Calculated properties

Q: What does r²SCAN give for Ca5Mg4 (I4/mmm)?
A: The volume per atom is 32.2 A^3/atom.

Q: What does r²SCAN give for orthorhombic Cr2B?
A: The average Bader volume per Cr atom is 9.7 Å3 and the average Bader volume per B atom is 8.9 Å3.